Computed values

Al7GaN8 (Cm), Fe atom occupying an Al lattice site (FeAl), an ordered alloy, on the 2a site with 4 N neighbours at a mean 1.90 Å by HSE06 (remark: less sure for a partly filled d or f shell; the host's gap may be too narrow; this method missed its lab check) → E(+/0) - E_VBM 0.34 eV, E_CBM - E(+/0) 4.89 eV, E(0/-) - E_VBM 3.25 eV, E_CBM - E(0/-) 1.98 eV
gaseous dmae, name: 2-dimethylaminoethoxyl radical by B2GP-PLYP-D3(BJ)//ωB97X-D3(BJ) → adiabatic electron affinity (AEA) 1.82 eV